Simulation summary

* gaseous GaEtCl, name: chloro(ethyl)gallium: binary-encounter-Bethe (BEB) theory on Hartree-Fock orbitals with an ωB97M-V threshold (remark: this method missed its lab check) peak electron-impact total ionization cross section (TICS) 11.9 Å²
* gaseous GaMe2(acac), name: (acetylacetonato)dimethylgallium: binary-encounter-Bethe (BEB) theory on Hartree-Fock orbitals with an ωB97M-V threshold (remark: this method missed its lab check) peak electron-impact total ionization cross section (TICS) 22.1 Å²